* As-site-doped GaAs (F-43m) with 6.9×10²⁰ Te atoms per cm³ (3.12% of that sublattice), periodic neutral impurities, r2SCAN lattice of the undoped host, spin-orbit coupling neglected: HSE06 on r2SCAN geometries (remark: not checked against measurements; the sampled k-points may miss some valleys) Fermi energy measured from the bottom of the conduction band 0.715 eV
* Pca2₁ Hf₀.₅Zr₀.₅O₂ with Ca on 6.25% and W on 6.25% of the cation sites, zero external stress, one Hf₁₄Zr₁₄Ca₂W₂O₆₄ SQS supercell, one domain, index 1 for the long axis and 3 for the polar axis, pointing along P relative to fluorite: HSE06 hybrid DFT (remark: not checked against measurements) e33 -1.50 C/m², e31 -2.56 C/m², e32 -1.73 C/m², e15 -0.39 C/m², e24 0.57 C/m²
* beta-Si₃N₄, nearest-neighbor Mg_Si–Si_N pair, charge +1, Cs symmetry, atom: the defect's Si, with 3 N as neighbours: r2SCAN meta-GGA Einstein frequency along the stiffest axis (all other atoms fixed) 422 1/cm, Einstein wavenumber along the intermediate principal axis (all other atoms fixed) 380 1/cm, lowest principal Einstein frequency of the atom with the rest of the lattice held fixed 255 1/cm
* gas-phase reaction Rh(iPr-amd)(CO)2 + H2 → RhH(CO)2 + HiPr-amd, iPr-amd: N,N'-diisopropylacetamidinato: PBE0-D3(BJ) (remark: not checked against measurements) enthalpy of reaction at 298 K 129.5 kJ mol⁻¹, ΔS of reaction at T = 298 K and p = 1 bar 87 J/(mol K)
* InGaZnO₄ in P2/m, nearest-neighbor Ga_Zn–V_Zn pair, Ga and Zn ordered in rows, charge -1, atom: O with 3 In at 2.09 to 2.10 Å, 2.0 Å from the defect: HSE06 ΔSCF on r2SCAN geometries (remark: such values missed their lab check) O 1s BE shift referenced to the same crystallographic site in the pristine host -1.17 eV, O 1s core-level shift with respect to the site-averaged pristine bulk value -1.41 eV
* gaseous Ru(EtCp)Me, name: (ethylcyclopentadienyl)(methyl)ruthenium: binary-encounter-Bethe (BEB) theory on Hartree-Fock orbitals with an ωB97M-V threshold (remark: not checked against measurements; Hartree-Fock's electronic state may differ from DFT's) Maxwellian EII rate coefficient at kT_e = 2 eV 1.3e-15 m³/s, Maxwellian EII rate coefficient at kT_e = 3 eV 7.5e-15 m³/s, Maxwellian EII rate coefficient at kT_e = 5 eV 4e-14 m³/s, Maxwellian EII rate coefficient at kT_e = 10 eV 1.8e-13 m³/s
* intermediate of the gas-phase ligand exchange Ru(dmpd)2 + Al(CH3)3 → Ru(dmpd)(CH3) + Al(dmpd)(CH3)2, singlet, with both the old and the new bonds; dmpd: 2,4-dimethylpentadienyl: PBE0-D3(BJ)//ωB97X-D3(BJ) (remark: not checked against measurements) ΔH(298 K) relative to separated reactants -27.9 kJ mol⁻¹
* reaction Ru(tmm)(CO)3* → Ru(CO)3* + tmm* on Ru(0001) precovered with 1.9 tmm per nm², 1.59 nm² cell, tmm: trimethylenemethane: rev-vdW-DF2 (remark: this method missed its lab check on clean surfaces' barriers; DFT didn't follow the whole path) activation energy from the adsorbed reactant 1.18 eV, energy of the activated complex relative to the reactant in the gas phase -2.02 eV
* diamond-cubic Ge in Fd3̄m, nearest-neighbor C_Ge–V_Ge pair, total magnetic moment 1 μB for q = -1 and 2 μB for q = -2: DD-r2SCAN (remark: the spin is unsure; depends on the cell's size; such values missed their lab check) vertical emission energy for radiative capture of an electron by the defect in charge state -1 0.28 eV, vertical photoionization energy for electron emission from charge state -2 0.37 eV, classical (Franck-Condon) emission energy for radiative hole capture at charge -2 0.33 eV, vertical photoionisation energy for hole release from charge state -1 0.43 eV
* bare (001)-oriented monoclinic HfO₂ surface, ordered monolayer of the carboxylic acid C13H26O2 (R-COOH → RCOO* + H*, R = dodecyl, H* on a surface anion), coverage 2.53 molecules nm⁻², 2 per surface cell: BEEF-vdW on rev-vdW-DF2 geometries (remark: not checked against measurements; includes a rearrangement of the surface) reaction energy per molecule relative to the uncoated surface and gas-phase molecules (negative = favorable) -2.84 eV
* BaCu2Ga in R-3m, r2SCAN structure: LAK + Boltzmann transport with a constant relaxation time (remark: the same calculation in r2SCAN missed its lab check on Hall coefficients for a constant mean free path; so anisotropic that a polycrystal's value can lie far from the mean) low-field ordinary Hall constant at 295 K for a field applied along the a direction (positive if hole-like) 0.363 ×10⁻¹⁰ m³/C, initial slope dρ_H/dB of the ordinary Hall resistivity at 295 K for B ∥ c (negative if electron-like) 2.48 ×10⁻¹⁰ m³/C, directionally averaged low-field Hall coefficient R0 at T = 295 K 1.07 ×10⁻¹⁰ m³/C
* gaseous ScHCl, name: chlorohydridoscandium: ωB97M-V//ωB97X-D3(BJ) (remark: not checked against measurements) adiabatic IP 6.95 eV
* diamond cubic Si in Fd3̄m, Li_Si center, defect charge -1, spin moment 2 μB, concentration 1·10²⁰ cm⁻³, RTA solution at T = 300 K, neglecting scattering by free electrons and holes: HSE06 (partly with r2SCAN force constants) + T-matrix and Boltzmann transport (remark: the same calculation in r2SCAN missed its lab check on dopants that give free carriers; leaves out scattering by the defect's spin or reorientation; rough, as its electronic state depends on the k-points; rough, as an atom is too loosely held to be harmonic) frequency below which phonons contribute 50% of κL 4.1 THz, phonon mean free path at 50% cumulative thermal conductivity 31 nm
* β-Ga2O3 in C2/m, F on O's site, threefold (two octahedral Ga neighbors) O site, charge +1, no free-carrier scattering, 1e20 defects/cm³: HSE06 (partly with r2SCAN force constants) + T-matrix and Boltzmann transport (remark: the same calculation in r2SCAN missed its lab check on dopants that give free carriers) mean inverse phonon lifetime at 1.5 THz from the defect mass difference alone 0.00068 ns⁻¹, mean inverse phonon lifetime at 2 THz from the defect mass difference alone 0.0024 ns⁻¹, mean inverse phonon lifetime at 3 THz from the defect mass difference alone 0.0090 ns⁻¹, mean inverse phonon lifetime at 4 THz from the defect mass difference alone 0.050 ns⁻¹, mean inverse phonon lifetime at 6 THz from the defect mass difference alone 0.42 ns⁻¹
* α-cristobalite SiO2(101) with 4.9 single silanols per nm², reaction O-Mg(C5H5)* + NH3 → O-Mg(NH2)* + CpH (co-reactant's ligand exchange; following O-H* + MgCp2 → O-Mg(C5H5)* + CpH; the grafted Mg is bonded to one O and one OH of the surface), 1.63 nm² cell: rev-vdW-DF2//r2SCAN+rVV10 (remark: r2SCAN+rVV10 missed its lab check on barriers; other bonds change too) energy barrier of the reverse surface reaction, from adsorbed products 1.42 eV
* amorphous mixed oxide of indium, gallium and zinc in the atomic proportions 1:3:6, O atom (bonded to 1 Ga and 3 Zn at 1.86 to 2.03 Å), no defects, quench #2: HSE06 on r2SCAN geometries (remark: such values missed their lab check; a learned potential made the glass) ¹⁷O quadrupolar coupling constant C_Q -1.76 MHz